DFT results

MgSc4Se8Zn (F-43m, No. 216) by PET-MAD-S 1.6 (machine-learned potential) => Voigt–Reuss–Hill shear modulus 27.59 GPa, E_Hill 72.06 GPa, Γ-point frequency of the computational cell's topmost phonon branch 300.3 cm⁻¹, enthalpy of mixing ΔH_mix from the Fd-3m end members MgSc2Se4 and ZnSc2Se4 2.568 meV/atom, Voigt-Reuss-Hill Poisson ratio ν_VRH 0.306, polycrystalline longitudinal elastic wave velocity vl 4.741 km/s
CdMg4Te8Zn3 (C2, No. 5) by PET-OMat-S+D3(BJ) (machine-learned potential) => Voigt–Reuss–Hill shear modulus 14.97 GPa, E_Hill 40.12 GPa, Γ-point frequency of the computational cell's topmost phonon branch 271.0 cm⁻¹, enthalpy of mixing ΔH_mix from the I-42d end members MgZnTe2 and MgCdTe2 2.561 meV/atom, Voigt-Reuss-Hill Poisson ratio ν_VRH 0.340, polycrystalline longitudinal elastic wave velocity vl 3.618 km/s
Bi2GeSiTe6 (P31m, No. 157) by rev-vdW-DF2 => Voigt–Reuss–Hill shear modulus 12.03 GPa, E_Hill 30.52 GPa, Γ-point frequency of the computational cell's topmost phonon branch 387.3 cm⁻¹, enthalpy of mixing ΔH_mix from the P-31m end members SiBiTe3 and GeBiTe3 0.419 meV/atom, Voigt-Reuss-Hill Poisson ratio ν_VRH 0.269
AuBiSe3Sr (P2_1/m, No. 11) by PET-MAD-S 1.6+D3(BJ) (machine-learned potential) => Voigt–Reuss–Hill shear modulus 20.22 GPa, E_Hill 52.55 GPa, Voigt-Reuss-Hill Poisson ratio ν_VRH 0.300, polycrystalline longitudinal elastic wave velocity vl 3.015 km/s, polycrystalline transverse sound velocity 1.613 km/s, θD from the mean sound velocity 181.0 K
PtRh4Ti5 (P4/mmm, No. 123) by PET-OMat-S (machine-learned potential) => Voigt–Reuss–Hill shear modulus 52.45 GPa, E_Hill 143.7 GPa, c11 258.3 GPa, c12 125.4 GPa, c13 161.2 GPa, c33 250.5 GPa
Ti2MoIr3Si3 (Amm2) by PET-OMat-S (machine-learned potential) => Voigt–Reuss–Hill shear modulus 90.12 GPa, E_Hill 238.2 GPa, Γ-point frequency of the computational cell's topmost phonon branch 416.5 cm⁻¹, Voigt-Reuss-Hill Poisson ratio ν_VRH 0.321, polycrystalline longitudinal elastic wave velocity vl 5.625 km/s, polycrystalline transverse sound velocity 2.885 km/s
Rh2NiAl (Fm-3m) by PET-OMat-S (machine-learned potential) => Voigt–Reuss–Hill shear modulus 69.21 GPa, E_Hill 186.4 GPa, c11 237.2 GPa, c12 185.6 GPa, c44 130.6 GPa, Voigt-Reuss-Hill Poisson ratio ν_VRH 0.347
BiK2LaSe4 (P2/m, No. 10) by DFT-r2SCAN => Voigt–Reuss–Hill shear modulus 21.25 GPa, E_Hill 53.14 GPa, Voigt-Reuss-Hill Poisson ratio ν_VRH 0.250, polycrystalline longitudinal elastic wave velocity vl 3.613 km/s, polycrystalline transverse sound velocity 2.085 km/s, θD from the mean sound velocity 218.2 K
WPt4Cu3 (I4/mmm) by PET-OMat-S (machine-learned potential) => Voigt–Reuss–Hill shear modulus 75.10 GPa, E_Hill 200.5 GPa, c11 276.9 GPa, c12 178.1 GPa, c13 163.0 GPa, c33 263.4 GPa
HfO4Ti (I4_1md, No. 109) by DFT-r2SCAN => Voigt–Reuss–Hill shear modulus 108.9 GPa, E_Hill 281.4 GPa, enthalpy of mixing ΔH_mix from the P42/mnm end members TiO2 and HfO2 22.61 meV/atom, Voigt-Reuss-Hill Poisson ratio ν_VRH 0.292, polycrystalline longitudinal elastic wave velocity vl 7.282 km/s, polycrystalline transverse sound velocity 3.944 km/s
InAl4AsPSb3 (Cm) by PET-MAD-S 1.6+D3(BJ) (machine-learned potential) => Voigt–Reuss–Hill shear modulus 31.06 GPa, E_Hill 79.15 GPa, Γ-point frequency of the computational cell's topmost phonon branch 398.5 cm⁻¹, enthalpy of mixing ΔH_mix from the Cm end members InAl4As2Sb3 and InAl4P2Sb3 0.415 meV/atom, Voigt-Reuss-Hill Poisson ratio ν_VRH 0.274, hardness (Vickers, empirical estimate) 4.691 GPa
wurtzite-derived N3SbZn2 by PET-OMAD-S (machine-learned potential) => Voigt–Reuss–Hill shear modulus 66.19 GPa, E_Hill 171.7 GPa, Voigt-Reuss-Hill Poisson ratio ν_VRH 0.297, polycrystalline longitudinal elastic wave velocity vl 6.014 km/s, polycrystalline transverse sound velocity 3.233 km/s, θD from the mean sound velocity 458.6 K
BaCa3Pd (P6_3/mmc, No. 194) by PET-MAD-S 1.6 (machine-learned potential) => Voigt–Reuss–Hill shear modulus 10.30 GPa, E_Hill 25.93 GPa, c11 30.95 GPa, c12 9.63 GPa, c13 11.67 GPa, c33 33.46 GPa
NbMo3Co3 (P-6m2) by PET-OMat-S (machine-learned potential) => Voigt–Reuss–Hill shear modulus 115.2 GPa, E_Hill 295.0 GPa, Γ-point frequency of the computational cell's topmost phonon branch 334.2 cm⁻¹, enthalpy of mixing ΔH_mix from the P6/mmm end members Mo4Co3 and Nb4Co3 -16.45 meV/atom, Voigt-Reuss-Hill Poisson ratio ν_VRH 0.281, polycrystalline longitudinal elastic wave velocity vl 6.246 km/s